Within PBEsol, rutile-structured TiO2 with Ti-site co-substitution of 1 Y and 1 Sb per 16-f.u. supercell (lowest arrangement found, stress-free, space group Cm, the ideal rutile cell's axes a ≤ b) (remark: the same calculation in PBEsol on the r2SCAN+rVV10 structure missed its lab check; the rutile cell can't hold a distortion that may lower it) is found to have an ε_∞ along a of 6.67, an ε^∞_bb of 6.67 and an ε_∞ (E ∥ c) of 7.71.
Within LDA, perovskite-type SrTiO3 in which lead replaces 4 of the strontium atoms in 8 formula units (one quasi-random cell, stress-free, space group P42mc, pseudocubic axes a ≤ b ≤ c) (remark: the same calculation in PBEsol on the r2SCAN+rVV10 structure missed its lab check) is found to have an ε_∞ along a of 6.93, an ε^∞_bb of 6.93 and an ε_∞ (E ∥ c) of 6.56.
Within LDA, an anatase cell of 16 TiO2 units with 2 La and 1 W occupying Ti positions (lowest arrangement found, stress-free, space group P1, the ideal anatase cell's axes a ≤ b) (remark: the same calculation in PBEsol on the r2SCAN+rVV10 structure missed its lab check) is found to have an ε_∞ along a of 6.31, an ε^∞_bb of 6.16 and an ε_∞ (E ∥ c) of 5.66.
Within LDA, NaTaO3 perovskite ((001) film at +2% biaxial strain, space group Amm2, pseudocubic axes a ≤ b) (remark: the same calculation in PBEsol on the r2SCAN+rVV10 structure missed its lab check; its symmetry isn't settled) is found to have an ε_∞ along a of 5.26, an ε^∞_bb of 5.33 and an ε_∞ (E ∥ c) of 5.26.
Within PBEsol on r2SCAN+rVV10 geometries, anatase TiO2:La,Cl (1 La replacing Ti, 1 Cl replacing O, 16-formula-unit cell) (lowest arrangement found, stress-free, space group P1, the ideal anatase cell's axes a ≤ b) (remark: this method missed its lab check) is found to have an ε_∞ along a of 6.08, an ε^∞_bb of 5.88 and an ε_∞ (E ∥ c) of 5.56.
Within PBEsol, RP Ba4Hf3O10 ((001) film at 0% biaxial strain, space group I4/mmm, the ideal Ruddlesden-Popper cell's axes a ≤ b) (remark: the same calculation in PBEsol on the r2SCAN+rVV10 structure missed its lab check; its symmetry isn't settled) is found to have an ε_∞ along a of 4.58, an ε^∞_bb of 4.58 and an ε_∞ (E ∥ c) of 4.62.
Within PBEsol on r2SCAN+rVV10 geometries, a superlattice of alternating (100) layers of anatase TiO2 and SnO2 (3 and 1 cation planes in turn, stress-free, space group Pmma, the ideal anatase cell's axes) (remark: this method missed its lab check) is found to have an ε_∞ along a of 6.07, an ε^∞_bb of 5.80 and an ε_∞ (E ∥ c) of 5.61.
perovskite-type BaZrO3 in which cadmium replaces 1 of the barium atoms in 8 formula units (stress-free, space group Pm, pseudocubic axes a ≤ b ≤ c) was studied in LDA (remark: the same calculation in PBEsol on the r2SCAN+rVV10 structure missed its lab check), where its ε_∞ along a equals 4.97, its ε^∞_bb equals 4.94 and its ε_∞ (E ∥ c) equals 5.07.
rutile TiO2 with 4 Ti replaced by P, plus 1 Ti vacancy, per 16 formula units (lowest arrangement found, stress-free, space group P1, the ideal rutile cell's axes a ≤ b) was studied in PBEsol on r2SCAN+rVV10 geometries (remark: this method missed its lab check; the rutile cell can't hold a distortion that may lower it), where its ε_∞ along a equals 5.01, its ε^∞_bb equals 5.10 and its ε_∞ (E ∥ c) equals 5.70.
TiO2:S (rutile, 1 S_O in 16 f.u.) (stress-free, space group Fmm2, the ideal rutile cell's axes a ≤ b) was studied in PBEsol (remark: the same calculation in PBEsol on the r2SCAN+rVV10 structure missed its lab check; the rutile cell can't hold a distortion that may lower it), where its ε_∞ along a equals 7.29, its ε^∞_bb equals 7.29 and its ε_∞ (E ∥ c) equals 9.18.
Within LDA, BaTiO3 (perovskite, 8 f.u.) with 1 Mg-for-Ti and 2 Nb-for-Ti substitutions (lowest arrangement found, stress-free, space group Cm, pseudocubic axes a ≤ b ≤ c) (remark: the same calculation in PBEsol on the r2SCAN+rVV10 structure missed its lab check) is found to have an ε_∞ along a of 5.78, an ε^∞_bb of 5.78 and an ε_∞ (E ∥ c) of 5.76.
perovskite SrTiO3 with 2 Nd for Sr and 2 Al for Ti in 8 formula units (one quasi-random cell, stress-free, space group Cm, pseudocubic axes a ≤ b ≤ c) was studied in PBEsol (remark: the same calculation in PBEsol on the r2SCAN+rVV10 structure missed its lab check), where its ε_∞ along a equals 5.73, its ε^∞_bb equals 5.71 and its ε_∞ (E ∥ c) equals 5.71.